First-principles data

Within PET-MAD-S 1.6 (machine-learned potential), Sn4CsAs3 in P4/mmm (remark: doubtful: it relaxed to a cell whose proportions differ from the given one's by over 8%) is found to have a lowest optical-branch frequency at the BZ center (negative for an imaginary mode) of -64.12 cm^-1.
ZB GaAs (ε_biax = +1.5% in the (110) plane) was studied in PBE, where its lowest optical-branch frequency at the BZ center (negative for an imaginary mode) equals 241.6 cm^-1.
Within r2SCAN, vacancy-ordered double perovskite PdCs2Br6 is found to have a lowest optical-branch frequency at the BZ center (negative for an imaginary mode) of 44.14 cm^-1.
Within PBEsol, a two-dimensional crystal of In2SeS (in-plane εxx = εyy = +2.4%) is found to have a lowest optical-branch frequency at the BZ center (negative for an imaginary mode) of 38.01 cm^-1.
Within r2SCAN, AlGaIn2S6 in P-6m2 is found to have a lowest optical-branch frequency at the BZ center (negative for an imaginary mode) of -110.4 cm^-1.
Within PBEsol, TiZrMg2O6 in Fm-3m is found to have a lowest optical-branch frequency at the BZ center (negative for an imaginary mode) of -307.6 cm^-1 and a linear birefringence (e-ray index minus o-ray index) of 0.000.
Within PET-OMat-S (machine-learned potential), PtNi3GeSi3 in Pm is found to have a lowest optical-branch frequency at the BZ center (negative for an imaginary mode) of 95.17 cm^-1.
Within PBEsol, TaLuO4 in P-4m2 (at 5 gigapascals) is found to have a lowest optical-branch frequency at the BZ center (negative for an imaginary mode) of -135.8 cm^-1.
Within PET-OMat-S (machine-learned potential), Al2NiTi in Pmc2_1 is found to have a lowest optical-branch frequency at the BZ center (negative for an imaginary mode) of 90.80 cm^-1.
anatase-type SnO2 in I41/amd was studied in PET-OMAD-S (machine-learned potential), where its lowest optical-branch frequency at the BZ center (negative for an imaginary mode) equals 141.8 cm^-1.
Within PET-OMAD-S (machine-learned potential), ZnGeN2 in R3m (+1.6% biaxial strain in (0001), no Poisson relaxation) is found to have a lowest optical-branch frequency at the BZ center (negative for an imaginary mode) of 120.7 cm^-1.
Within LDA, beta-GaS in P6_3/mmc (-2.25% biaxial strain in (0001), no Poisson relaxation) is found to have a lowest optical-branch frequency at the BZ center (negative for an imaginary mode) of 18.98 cm^-1.
Within PET-OMAD-S (machine-learned potential), TaScLi2Te4 in P2/m is found to have a lowest optical-branch frequency at the BZ center (negative for an imaginary mode) of 35.40 cm^-1.
Ge5Si3 in P3m1 (+3.6% uniaxial strain along [1-100]) was studied in PBE, where its lowest optical-branch frequency at the BZ center (negative for an imaginary mode) equals 50.53 cm^-1.
Within r2SCAN+rVV10, Ni2SSe in P-6m2 is found to have a lowest optical-branch frequency at the BZ center (negative for an imaginary mode) of 102.0 cm^-1.
TaSi2 in I4/mmm was studied in PET-MAD-S 1.6 (machine-learned potential), where its lowest optical-branch frequency at the BZ center (negative for an imaginary mode) equals 258.4 cm^-1.
Within PBE+D3(BJ), cubic BiLi3 (ε_[111] = -1.5%, uniaxial) is found to have a lowest optical-branch frequency at the BZ center (negative for an imaginary mode) of 200.6 cm^-1.
Within rVV10, Zr4S2Se3Te3 in P3m1 is found to have a lowest optical-branch frequency at the BZ center (negative for an imaginary mode) of 10.47 cm^-1.
SnS in Pnma (-1.6% biaxial strain in the (010) plane) was studied in PBEsol, where its lowest optical-branch frequency at the BZ center (negative for an imaginary mode) equals 38.80 cm^-1.
Within EAM (force field), CuPdCo in P-3m1 is found to have a lowest optical-branch frequency at the BZ center (negative for an imaginary mode) of 45.39 cm^-1.
Mg2PdZn in P4/mmm (-1% uniaxial strain along [110]) was studied in PET-OMat-S (machine-learned potential), where its lowest optical-branch frequency at the BZ center (negative for an imaginary mode) equals 98.54 cm^-1.
CuCdS2 in P3m1 was studied in PBEsol, where its lowest optical-branch frequency at the BZ center (negative for an imaginary mode) equals 50.06 cm^-1.
Within MACE-MPA-0 (machine-learned potential), ScNbO4 in Pmn21 is found to have a lowest optical-branch frequency at the BZ center (negative for an imaginary mode) of 77.44 cm^-1.
Within PET-MAD-S 1.6 (machine-learned potential), VTaO5 in I4mm (fixed TaNbO5 cell) is found to have a lowest optical-branch frequency at the BZ center (negative for an imaginary mode) of -352.7 cm^-1.